First-principles data

compound  symmetry  case  method  remark  highest local vibrational mode (LVM) frequency with only this atom allowed to move [1/cm]  ν̃_E (intermediate-stiffness axis, all other atoms fixed) [1/cm]  Einstein-oscillator wavenumber ν̃_E for one atom vibrating along its axis of smallest force constant in an otherwise rigid lattice [1/cm]
GaN (gallium nitride)  -  Ga-site B next to N-site O, charge +1, Cs symmetry, atom: the defect's O, with 3 Ga as neighbours  r²SCAN  -  546  535  321
cubic Y2O3  Ia-3  Ca on Y's site next to Si on Y's site, charge 0, C1 symmetry, atom: the defect's Si, with 4 O as neighbours  r²SCAN  -  612  570  555
InP (indium phosphide)  -  P-site O next to an In vacancy, charge -2, C3v symmetry, atom: the defect's O, with 3 In as neighbours  r²SCAN  the cell may be too small  401  400  219
AlAs (aluminum arsenide)  -  Al-site Si next to a H interstitial, charge 0, C3v symmetry, atom: the defect's Si, with 1 H and 4 As as neighbours  r²SCAN  -  372  372  348